First-principles data

B$_{2}$Al$_{5}$As$_{4}$Bi$_{3}$ [R3m, no. 160], pressurized to 4 GPa / DFT (r2SCAN) / volume change: -5.324 %
phosphorus pentaiodide (PI$_{5}$) [P4/nmm, no. 129], pressurized to 2 GPa / r2SCAN+D3(BJ) / volume change: -10.96 %